At the DFT (r2SCAN) level, the point defect Ag_i in baddeleyite-type HfO2 (charge +1, atom: Hf with 7 O at 2.07 to 2.24 Å and 1 Ag at 2.65 Å, 2.6 Å from the defect) shows a net Bader charge on Hf in the ground state of 2.59 e and a Δq_Bader(Hf) relative to the pristine bulk of -0.06 e.